DFT results

With HSE06@PBE, we obtain for LaH$_{2}$F in P6/mmm a calculated band gap E$_{g}$ of 3.25 eV.